DFT results

| crystal | space group | functional | theoretical HOMO-LUMO gap [eV] |
|---|---|---|---|
| NaCuSe | P4/nmm, #129 | GGA-PBEsol | 0.029 |